First-principles data

| formula | symmetry | system | theory | remark | result | observed |
|---|---|---|---|---|---|---|
| rhombohedral I12RuY7 | R-3, No. 148 | Br incorporated on the I sublattice (site 1 of 2), substituted fraction x = 1/24 | r2SCAN | doubtful: the cell may not be fully relaxed | energy of substitution -0.59 eV | - |
| Pt3Pd2 | I4/mmm | (110) surface, 5.8 Å film | N12 | - | work function φ 5.13 eV | - |
| orthorhombic gallium monosulfide | Pnnm, No. 58 | - | HSE06 | - | calculated minimum direct energy gap 2.922 eV | GaS (P63/mmc): smallest direct gap = 2.83 eV (single crystal, 298 K, E0 reflection peak at zone centre, possibly excitonic, same for both polarizations) |
| tetragonal CoFeGa2Hf2Ir2 | P-4m2, No. 115 | - | r2SCAN | doubtful | electronic DOS in a window of about ±0.4 eV centered on the Fermi energy 0.279 states/eV per atom; spin polarization near the Fermi level 4.51 %; largest single-site spin moment (m_max) 1.412 Bohr magnetons | - |
| monoclinic Al3Cu7 (100) surface | C2/m, No. 12 | 6.4 Å thick | SevenNet-l3i5 (machine-learned potential) | - | surface energy σ 1.63 J/m^2 | - |
| AlB2-type vanadium diboride | P6/mmm, No. 191 | Br incorporated on the B sublattice, substituted fraction x = 1/16 | r2SCAN | - | electronic DOS in a window of about ±0.4 eV centered on the Fermi energy 0.457 states/eV per atom | - |
| cubic Ba2CdO6Po | Fm-3m, No. 225 | Cl incorporated on the O sublattice, substituted fraction x = 1/24 | r2SCAN | - | average distance from the dopant site to its 2 nearest neighbors 2.436 Å; volumetric strain based on volume per atom 4.019 % | - |
| indium mononitride | - | Fe incorporated on the In sublattice, substituted fraction x = 1/18 | WC | doubtful: it includes the strain energy of another functional's geometry | energy of substitution 0.78 eV | - |
| tetragonal ClGa4La3 | I4/mcm, No. 140 | Al incorporated on the Ga sublattice, substituted fraction x = 1/16 | MACE-MPA-0 (machine-learned potential) | - | energy of substitution 0.40 eV | - |
| trigonal Au3BiIn3Sb2 | P3m1, No. 156 | Pt incorporated on the Au sublattice (next to 4 In and 4 Sb), substituted fraction x = 1/12 | HSE06 | doubtful | electronic DOS in a window of about ±0.4 eV centered on the Fermi energy 0.367 states/eV per atom | - |
| AuAl | Cmcm | Ga substituting for Al, 1 in 12 | PBEsol | - | energy of substitution 0.43 eV | - |
| triclinic CoO14S2Te2Y2 | P-1, No. 2 | Hf incorporated on the Y sublattice, substituted fraction x = 1/4 | r2SCAN | - | length of lattice vector a 5.191 Å; b lattice parameter 7.715 Å; lattice parameter c 8.086 Å; average distance from the dopant site to its 8 nearest neighbors 2.228 Å; volumetric strain based on volume per atom -2.103 % | - |
| rhombohedral Ba2GaGePt6 | R-3m, No. 166 | - | TM | - | electronic DOS in a window of about ±0.4 eV centered on the Fermi energy 0.394 states/eV per atom | - |
| Ag4Hf2S4TeSe | Cm | - | r2SCAN | doubtful | electron band mass 0.42 m0 | - |
| tetragonal PtRh (110) surface | I4_1/amd, No. 141 | 9.5 Å thick | r2SCAN | - | average nearest-neighbour interatomic distance 2.642 Å; slab thickness between the outermost nuclei 8.021 Å; minimum distance between any two atoms 2.605 Å | - |
| monoclinic Al8Mo2Ti | Cm, No. 8 | Mg incorporated on the Ti sublattice, substituted fraction x = 1/5 | r2SCAN | - | length of lattice vector a 9.238 Å; b lattice parameter 3.698 Å; lattice parameter c 10.05 Å; average distance from the dopant site to its 12 nearest neighbors 2.889 Å; volumetric strain based on volume per atom 0.724 % | - |